With HSE, we obtain for magnesium replacing indium (2-fold site) in In2SnBi2 intermetallic (C2/m) (substituted fraction x = 1/12) (remark: doubtful) a density of electronic states g(E) within roughly 0.4 eV on either side of the Fermi level of 0.407 states/eV per atom.
With GGA-PBEsol, we obtain for a neutral Nb vacancy in VTa2NbC4 (R3m) (32-atom cell) a density of electronic states g(E) within roughly 0.4 eV on either side of the Fermi level of 0.351 states/eV per atom.
Calculations on Na5Li3 intermetallic (Im-3m) with AM05 yield a density of electronic states g(E) within roughly 0.4 eV on either side of the Fermi level of 0.461 states/eV per atom, a highest phonon frequency at q = 0 for the cell used in the calculation of 204.9 cm^-1 and a ΔH_mix from the Im-3m end members Na and Li of 44.73 meV/atom.
Calculations on platinum replacing nickel in Heusler GeLiNi2 (substituted fraction x = 1/16) with OFR2 yield a density of electronic states g(E) within roughly 0.4 eV on either side of the Fermi level of 0.587 states/eV per atom.
With r2SCAN+SOC, we obtain for a neutral Te-on-Ti antisite (next to 6 Se) in ZrTiSe3Te (Pm) (24-atom cell) a density of electronic states g(E) within roughly 0.4 eV on either side of the Fermi level of 0.257 states/eV per atom.
With LDA, we obtain for a neutral Ga-on-In antisite in In2GaBSb4 (Pmm2) (32-atom cell) a density of electronic states g(E) within roughly 0.4 eV on either side of the Fermi level of 0.088 states/eV per atom.
With HSE, we obtain for Co2SnGe (P21/c) a density of electronic states g(E) within roughly 0.4 eV on either side of the Fermi level of 0.440 states/eV per atom.
With LDA, we obtain for Ta3Nb2TiC6 (P-1) a density of electronic states g(E) within roughly 0.4 eV on either side of the Fermi level of 0.340 states/eV per atom.
Calculations on a neutral silver vacancy defect (next to 6 Ag and 6 Cu) in Ag2Cu2Al intermetallic (P3m1) (supercell of 40 atoms) with GGA-PBEsol yield a density of electronic states g(E) within roughly 0.4 eV on either side of the Fermi level of 0.285 states/eV per atom.
With SCAN, we obtain for the strontium gold arsenide SrAuAs (P-6m2) a density of electronic states g(E) within roughly 0.4 eV on either side of the Fermi level of 0.203 states/eV per atom.
With WC, we obtain for CGe5Si2 (Cmm2) a density of electronic states g(E) within roughly 0.4 eV on either side of the Fermi level of 0.111 states/eV per atom.
With r²SCAN, we obtain for CaZn11 (I41/amd) a density of electronic states g(E) within roughly 0.4 eV on either side of the Fermi level of 0.182 states/eV per atom.